Computed values

Compound  Symmetry  Theory  Formation energy [eV per atom]
Sc3PtNi2  P4/mmm  rev-vdW-DF2  -0.77